Computed values

NbMo2Pt2Si6 in Cm / r2SCAN+SOC / formation energy per atom -0.32 eV per atom
Ti4C2PSe in P-6m2, #187 / DFT-PBEsol / formation energy per atom -1.15 eV per atom